Calculated properties

Formula	Theory	Remark	log₁₀ of the forward rate constant kf (s⁻¹) at 200 °C	log₁₀ of the forward rate constant kf (s⁻¹) at 300 °C	log₁₀ of the forward rate constant kf (s⁻¹) at 400 °C	log10 of the reverse rate coefficient in s⁻¹ per surface site at 300 °C, for unit coverages of the reacting species
the reaction CH3N(C)CH2CH* → CH3N(C)CH2C* + H* on Al/Co-terminated CoAl(110)	harmonic transition-state theory on r2SCAN+rVV10//rev-vdW-DF2	the same calculation in rev-vdW-DF2 missed its lab check on barriers; the energy of spin polarization is rev-vdW-DF2's; the program warned about an electronic state; the slab's lower magnetic state isn't used	12.5	12.6	12.7	5.9